Simulation summary

* Cd4Zn3S6Se (#160): WC theoretical smallest valence-to-conduction band gap at the same k-point 0.763 eV
* CoTeCl (#12): rev-vdW-DF2 ΔH_f -0.5 eV per atom
* CaCuAl4Ge2 (R-3m): PET-OMat-S (machine-learned potential) bulk modulus 65 GPa
* L21 NbCo2Al, uniaxial strain ε = -0.5% along [001]: PET-OMat-S (machine-learned potential) strain energy 0.228 meV/atom, σ (uniaxial, tension positive) -1.129 GPa
* ScPt2Ga7 (I4/mmm), -2.4% biaxial strain in the (110) plane: SevenNet-0 (machine-learned potential) strain energy 3.136 meV/atom, mean in-plane stress σ_∥ (positive = tensile) -1.066 GPa
* TiCuB (#166): LAK (remark: doubtful: it includes the strain energy of another functional's geometry) total energy with respect to the P-3m1 structure 13.82 meV/atom
* Zr2VCo2Cu (#12): GGA-PBEsol density of states within about 0.4 eV of the Fermi energy 1.090 states/eV per atom
* GaScAl2N4 (#119): RPA@r2SCAN ΔH_f -1.2 eV per atom
* Mn2Co2Al7 (#12), +2% biaxial strain in (001), no Poisson relaxation: GGA-PBEsol theoretical bandgap energy 0.0 eV
* Nb3Mo2Ru (#65), (001) biaxial strain, ε = +1.5%: PET-OMAD-S (machine-learned potential) strain energy 9.043 meV/atom, mean in-plane stress σ_∥ (positive = tensile) 5.941 GPa
* TiCo (#221), (110) biaxial strain, ε = +2%: MEAM (force field) volume per atom 13 Å³/atom
* Ba2Al2O5 (#123), pressure: 20 GPa: GGA-PBEsol effective mass of electrons 0.60 m₀